Calculations on an F atom (bonded to Mo) of intact adsorbed MoF6 on (0001)-oriented α-Al<sub>2</sub>O<sub>3</sub> with its surface hydroxylated to 15.3 bridging OH per nm² (coverage 0.73 per nm²) with PBEsol ΔSCF on r2SCAN+rVV10 geometries (remark: not checked against measurements; a bond of the surface opens; less sure, as electrons probably drifted into a level that the hole pulls down; a charge-transfer final state, so the main line may lie higher) yield an E<sub>B</sub>(F 1s) − E<sub>B</sub>(F 1s, F bonded to Mo in MoF<sub>6</sub> gas) of -3.85 eV.